Computed values

orthorhombic GeZnO2 (space group Pmma) was studied in rVV10, where its mean atomic volume equals 15.7 Å³/atom. Within vdW-DF-C09, LaMnAsBi (space group I4/mmm) is found to have a near-Fermi-level density of states (DOS, window half-width ≈ 0.2 eV) of 1.115 states/eV per atom and a largest atomic spin magnetic moment of 3.165 Bohr magnetons. trigonal Hf3CN2 (space group P-3m1) (+1% [0001] uniaxial strain) was studied in optB88-vdW, where its near-Fermi-level density of states (DOS, window half-width ≈ 0.2 eV) equals 0.259 states/eV per atom. Hf2Zr3N5 (space group R-3m) (+2.4% uniaxial strain along [1-100]) was studied in GGA-PBEsol, where its mean atomic volume equals 11.7 Å³/atom. monoclinic InGaPAs (space group Pm) (+3% equibiaxial strain in (100), other strain components zero) was studied in HSE06@PBE (remark: doubtful: the step to a band edge, which was taken from another method's bands, may not hold here), where its calculated band-gap energy equals 0.00 eV. trigonal Cd4S2SeTe (space group P3m1) (P3m1 ordering, 10% unlike pairs) was studied in MACE-MPA-0 (machine-learned potential), where its total energy with respect to the P3m1 configuration with 40% unlike-atom pairs equals -2.363 meV/atom. In experiments on Y2O3 (Ia-3), the formation enthalpy is -440 kcal/mol (298 K). tetragonal Y2O3 (space group P4_2/mcm) was studied in r²SCAN, where its enthalpy of formation equals -3.58 eV per atom. A free-standing 2D crystal of TaInPI was studied in HSE03 (remark: doubtful: this k-mesh is coarse for a metal), where its work function φ equals 3.44 eV.